Ga2Al2Se3S3 (P1) (superlattice with a 2 + 2 repeat) was studied in PBE, where its mean separation ⟨d⟩ between sulfur and its 2 closest neighbors equals 2.297 Å.